Calculated properties

Ra2SiO4 (P213); r²SCAN; mass that the first step takes up from ice 13.2 %